First-principles data

* Ca3Zn2 [Immm]: r²SCAN field gradient Vzz (Zn) 2.51 ×10²¹ V/m², field gradient's asymmetry (Zn) 0.53, quadrupole coupling size (Zn) 7.41 MHz, highest NQR line (Zn) 2.12 MHz
* Ni3Ti3GeSi2 [P-62m]: r²SCAN field gradient Vzz (Ti) -1.52 ×10²¹ V/m², field gradient's asymmetry (Ti) 0.84, quadrupole coupling size (Ti) 9.08 MHz, highest NQR line (Ti) 1.80 MHz, field gradient Vzz (Ni) -1.08 ×10²¹ V/m², field gradient's asymmetry (Ni) 0.83